Calculated properties

[r²SCAN+rVV10//rev-vdW-DF2] CuAl2 intermetallic (No. 140), (001) facet, outer planes as cut: Al4/Cu2/Al4/Cu2 at depths of 0.0/1.2/2.4/3.7 Å, axes: 6.0 × 6.0 × 4.9 Å (remark: not checked against measurements; in this method the crystal is unstable against its neighbouring phases): γ_surf (at mid-range chemical potentials) = 1.14 J/m²
[r²SCAN] amorphous InGaZnO4, 11 O atoms (those within 4 Å of the defect) at an O vacancy (charge 0; the missing O was bonded to 1 In and 2 Ga; nearest metals Ga at 1.9 Å, In at 2.2 Å, Ga at 3.0 Å, In at 3.0 Å and Zn at 3.5 Å) (remark: not checked against measurements; a learned potential made the glass; includes a lasting rearrangement of the glass): average O 1s XPS binding-energy shift (initial-state approximation, referenced to the same atoms without the defect) = -0.07 eV
[PBEsol + Boltzmann transport with a constant mean free path] scandium phosphide (Sc3P) (No. 62), r²SCAN geometry, c < a < b setting (remark: not checked against measurements): transverse orbital magnetoresistance Δρ/ρ at Bλ = 100 T nm (averaged over three axes) = 3.6 %, transverse orbital magnetoresistance Δρ/ρ at Bλ = 1000 T nm (averaged over three axes) = 89 %, longitudinal orbital magnetoresistance Δρ/ρ at Bℓ = 100 T nm, averaged over three axes = 1.4 %, longitudinal orbital magnetoresistance Δρ/ρ at Bℓ = 1000 T nm, averaged over three axes = 18 %
[HSE06 (partly with r²SCAN force constants) + T-matrix and Boltzmann transport] sapphire (Al2O3), Be_Al, RTA at 300 K, 1×10²⁰ cm⁻³ defects in the -1 charge state, Be displaced from the lattice site on relaxation, without phonon–carrier scattering (remark: the same calculation in r2SCAN missed its lab check on dopants that give free carriers; the defect's scattering is probably a little low): phonon frequency at 50% cumulative lattice thermal conductivity = 4.4 THz, phonon mean free path at 50% cumulative thermal conductivity = 54 nm
[detailed balance with unit sticking on optB88-vdW//rev-vdW-DF2] adsorbed PH3 on Al/Ir-terminated IrAl(110) (remark: the same calculation in rev-vdW-DF2 missed its lab check on binding energies): log₁₀ of the desorption rate coefficient in s⁻¹ at 200 °C = -1.4, log₁₀ of the desorption rate coefficient in s⁻¹ at 300 °C = 1.5, log₁₀ of the desorption rate coefficient in s⁻¹ at 400 °C = 3.6
[LDA] tetragonal (P42/nmc) HfO2 with Gd on 6.25% of the cation sites, Ce on 3.12% of the cation sites and compensating vacancies on 1.56% of the O sites, stress-free, one quasi-random Hf29Gd2CeO63 cell (remark: the same calculation in r2SCAN+rVV10 missed its lab check): total energy difference with respect to the polar Pca2_1 polymorph = 18.7 meV per formula unit
[r²SCAN] Cu surface vacancy at the fcc Cu (311) surface, bigger slab supercell, 165 atomic sites, without reconstruction (remark: not checked against measurements): E_f (relative to bulk) = 0.30 eV
[PBEsol] Y-doped layered hexagonal GaN (8.33% of cation sites, layers held flat), stress-free, Ga44Y4N48 SQS supercell, one configuration (remark: not checked against measurements): a-axis length = 3.370 Å, c-axis lattice parameter = 4.711 Å